Computed values

According to r2SCAN+rVV10, polar orthorhombic ZrO2 (space group 29) with cation-site Ba at 3.12% and compensating O vacancies on 1.56% of the O sublattice (in-plane lattice fixed to the polar phase's (001) plane at +2% biaxial strain, most stable orientation of this phase, one Zr31BaO63 special quasirandom structure) has a unit-cell volume per cation site of 34.90 Å3 and a σin-plane, mean (+ tensile, − compressive) of 5.0 GPa. According to ωB97M-V without VV10//ωB97X-D3(BJ), gaseous Cu(NHMe) (name: (methylamido)copper) (remark: not checked against measurements) has a static isotropic electronic polarizability α_iso of 8.03 Å3.